orthorhombic BaCaTi₂O₆ (Amm2) | DFT (r2SCAN) (remark: doubtful: it includes the strain energy of another functional's geometry) | E_form -3.4 eV atom⁻¹
hexagonal TiSiC₂ (P6₃mc) | DFT (PBE) (remark: doubtful: it includes the strain energy of another functional's geometry) | E_form -0.1 eV atom⁻¹
cubic FeRhNi₂ (F4̄3m) | MACE-MPA-0 (machine-learned potential) | E_form 0.1 eV atom⁻¹
orthorhombic BaCa₂Ti₃O₉ (Cmmm) | revPBE | E_form -3.1 eV atom⁻¹